Calculated properties

formula, space group, theory, result
In2CrF6, C2/m, r2SCAN+U+rVV10, F 2p orbital occupancy per atom 5.6; normalized first moment of the occupied F 2p projected density of states about EF -5.41 eV
YAlGe, Cmcm, r2SCAN, Ge 4p orbital occupancy per atom 3.0; normalized first moment of the occupied Ge 4p projected density of states about EF -2.95 eV
TlBaScCl6, P-31c, r2SCAN+rVV10, "Tl 6s orbital occupancy per atom 2.0; thallium 6s band centre (filled states only, valence band top at zero) -2.87 eV; Tl 6p orbital occupancy per atom 0.7; Ba 5p orbital occupancy per atom 6.0; barium 5p band centre (filled states only, valence band top at zero) -11.32 eV; Sc 3d orbital occupancy per atom 1.5"
Sn(SeO3)2, R3, r2SCAN+rVV10, "O 2p orbital occupancy per atom 4.9; oxygen 2p band centre (filled states only, valence band top at zero) -2.73 eV"